compound & symmetry & system & theory & remark & result \\
\hline
rock-salt lead(II) selenide & Fm$\bar{3}$m & chlorine dopant on a selenium site ($\mathrm{Cl_{Se}}$), in the growth that favours it most, with chemical potentials relative to the elements of -2.19 eV for Cl and -1.33 eV for Se & r²SCAN+rVV10 with HSE06 band edges & not checked against measurements & formation energy with Fermi level at valence band top (charge +1) -0.41 eV; formation energy with Fermi level in mid gap -0.05 eV \\
ordered Mg$_{0.25}$Zn$_{0.75}$Se & P$\bar{4}$3m & rhenium dopant on a magnesium site ($\mathrm{Re_{Mg}}$), an ordered alloy, with chemical potentials relative to the elements of 0 eV for Re and 0 eV for Mg & r²SCAN with HSE06 band edges & an unsure finite-size correction; not checked against measurements & formation energy with Fermi level at valence band top (charge +3) 2.97 eV \\
MgZnO2 & Pmc21 & Na on Zn's site, an ordered alloy, in the growth that favours it most, with chemical potentials relative to the elements of -1.72 eV for Na and -2.18 eV for Zn & r²SCAN with HSE06 band edges + a polaron self-interaction correction & the host itself is unstable; the chemical potentials are unsure; not checked against measurements & formation energy with Fermi level at valence band top (charge 0) 1.89 eV \\
cubic Sc2O3 & Ia-3 & As on O's site, in the growth that favours it most, with chemical potentials relative to the elements of 0 eV for As and -4.31 eV for O & r²SCAN with HSE06 band edges & an unsure finite-size correction; not checked against measurements & formation energy with Fermi level at valence band top (charge +7) -8.34 eV \\
rhombohedral LAO & - & interstitial nitrogen ($\mathrm{N_{i}}$), in the growth that favours it most, with chemical potentials relative to the elements of -1.03 eV for N & r²SCAN with HSE06 band edges & a lower state may be missing; the guest may have taken a host atom's site; not checked against measurements & formation energy with Fermi level at valence band top (charge -3) 18.18 eV \\
boron nitride & F$\bar{4}$3m & potassium dopant on a boron site ($\mathrm{K_{B}}$), in the growth that favours it most, with chemical potentials relative to the elements of 0 eV for K and -1.6 eV for B & r²SCAN with HSE06 band edges + a polaron self-interaction correction & not converged with the cell's size; not checked against measurements & formation energy with Fermi level at valence band top (charge -1) 17.71 eV; formation energy with Fermi level in mid gap 14.82 eV \\
Bi$_3$SbTe$_6$ & R$\bar{3}$m & interstitial tungsten ($\mathrm{W_{i}}$), an ordered alloy, in the growth that favours it most, with chemical potentials relative to the elements of 0 eV for W & r²SCAN+rVV10 with HSE06 band edges & a lower state may be missing; not checked against measurements & formation energy with Fermi level at valence band top (charge +6) 2.24 eV; formation energy with Fermi level at valence band top (charge +5) 2.25 eV; formation energy with Fermi level at valence band top (charge +4) 1.96 eV; formation energy with Fermi level at valence band top (charge +3) 1.87 eV; formation energy with Fermi level at valence band top (charge +2) 2.21 eV; formation energy with Fermi level at valence band top (charge +1) 2.76 eV \\
HfSiO4 & I41/amd & Nb on Si's site, with the pure elements as reservoirs & HSE06 & an unsure finite-size correction; a hybrid suits this metal reservoir poorly; not checked against measurements & formation energy with Fermi level at valence band top (charge -5) 35.86 eV \\
B-Nb2O5 & C2/c & B on O's site, on the 8f site with 2 Nb neighbours at a mean 1.94 Å, in the growth that favours it most, with chemical potentials relative to the elements of -1.87 eV for B and -3.19 eV for O & r²SCAN with HSE06 band edges & a lower state may be missing; an unsure finite-size correction; not checked against measurements & formation energy with Fermi level at valence band top (charge +5) -13.94 eV; formation energy with Fermi level in mid gap -3.78 eV \\
paratellurite (tellurium dioxide) & - & phosphorus dopant on a tellurium site ($\mathrm{P_{Te}}$), with the pure elements as reservoirs & HSE06 & not checked against measurements & formation energy with Fermi level at valence band top (charge -1) -0.19 eV \\
ordered Mg$_{0.75}$Cd$_{0.25}$Te & P$\bar{4}$3m & aluminum dopant on a cadmium site ($\mathrm{Al_{Cd}}$), an ordered alloy, in the growth that favours it most, with chemical potentials relative to the elements of 0 eV for Al and -0.08 eV for Cd & r²SCAN+rVV10 with HSE06 band edges & not checked against measurements & formation energy with Fermi level at valence band top (charge +1) -1.34 eV; formation energy with Fermi level at valence band top (charge -1) 3.87 eV; formation energy with Fermi level in mid gap 0.04 eV \\
zircon (ZrSiO$_4$) & - & selenium dopant on an oxygen site ($\mathrm{Se_{O}}$), in the growth that favours it most, with chemical potentials relative to the elements of -0.21 eV for Se and -3.58 eV for O & r²SCAN with HSE06 band edges & an unsure finite-size correction; not checked against measurements & formation energy with Fermi level at valence band top (charge +6) -6.51 eV; formation energy with Fermi level at valence band top (charge +5) -5.52 eV; formation energy with Fermi level at valence band top (charge +4) -4.38 eV \\